First-principles data

Crystal  System  Theory  Remark  Shortest bond from adsorbate H to surface Pd [Å]
B<sub>2</sub>H<sub>6</sub> on an otherwise clean Pd(111) surface  adsorbed as the whole molecule, 0.95 per square nanometre  RPBE  at best metastable, as a reacted form is lower in r2SCAN+rVV10  1.86